Simulation summary

We ran PBEsol ΔSCF on HSE06 geometries on a Zn atom (bonded to 3 O at 1.94 to 2.10 Å and 1 Zn at 2.61 Å; 1.7 Å from the defect's centre; 2.6 Å into the amorphous InGaZn4O7 from the interface) at an O vacancy (charge 0; 2.7 Å into the amorphous InGaZn4O7 from the interface) in a stack of a-HfO2/a-InGaZn4O7 stack (remark: atoms' shifts narrowly missed their lab check; one small model of the interface) and found that its core-level Zn 2p binding-energy shift (relative to the mean line inside the amorphous InGaZn4O7 without the defect) is -0.03 eV, its initial-state part of the Zn 2p shift (relative to the mean line inside the amorphous InGaZn4O7 without the defect) is 0.55 eV and its final-state (screening) part of the Zn 2p shift (relative to the mean line inside the amorphous InGaZn4O7 without the defect) is -0.58 eV.

We ran LAK ΔSCF on r2SCAN geometries on a Zn atom (neighbours O at 1.92, 2.00 and 2.02 Å; H at 1.67 Å; nearest metal Zn at 2.86 Å; 1.67 Å from the defect) at interstitial H (charge -1; as H on metal; nearest metals Zn at 1.7 Å, In at 2.0 Å, Zn at 2.8 Å, In at 3.3 Å and Zn at 3.4 Å) in amorphous In-Ga-Zn-O (In:Ga:Zn = 1:1:4) (remark: not checked against measurements; a learned potential made the glass; usually not the lowest form at this charge; without the cell's charged background, about 0.2 eV higher per unit of positive charge) and found that its core-level Zn 2p binding-energy shift (relative to its element's mean in the defect-free film) is 0.14 eV.

We ran r2SCAN ΔSCF on a Zn atom (neighbours O at 1.86, 1.94, 2.19 and 2.26 Å; nearest metal Zn at 2.84 Å; 2.59 Å from the defect) at interstitial H (charge +1; as a hydroxyl; nearest metals Zn at 2.5 Å, Ga at 2.5 Å, Zn at 2.5 Å, Zn at 2.6 Å and Zn at 2.7 Å) in amorphous oxide of Ga and Zn in the atomic ratio 1:5 (remark: not checked against measurements; a learned potential made the glass; without the cell's charged background, about 0.2 eV higher per unit of positive charge) and found that its core-level Zn 2p binding-energy shift (relative to its element's mean in the defect-free film) is 0.75 eV.

When the nearest metal to an H on metal at an O vacancy holding one H (charge -1; with two electrons trapped on metals) in amorphous In-Ga-Zn-O (In:Ga:Zn = 2:3:1) is calculated with r2SCAN ΔSCF (remark: not checked against measurements; a learned potential made the glass; without the cell's charged background, about 0.2 eV higher per unit of positive charge; some sites may ionize in a larger cell; some sites include a lasting rearrangement of the glass; most sites are probably less stable than at charge +1), the core-level Zn 2p binding-energy shift (relative to its element's mean in the defect-free film, mean over 4 sites where that is Zn) is -0.03 eV, the core-level Zn 2p binding-energy shift (relative to its element's mean in the defect-free film, lowest of 4 sites where that is Zn) is -0.47 eV and the core-level Zn 2p binding-energy shift (relative to its element's mean in the defect-free film, highest of 4 sites where that is Zn) is 0.31 eV.